r²SCAN molecular dynamics run on clean Pt(110) surface, recoil ejection of Pt from the surface, one recoil event of 6.973 eV, momentum normal to the surface and toward the vacuum, outermost Pt held to the surface by 7 Pt–Pt bonds, 0.87 nm² cell at 0 K finished: magnetic moment within the Pt's atomic spheres (at 236.06 fs) = 1.46 μB, magnetic moment within the Pt's atomic spheres (at 314.06 fs) = 1.47 μB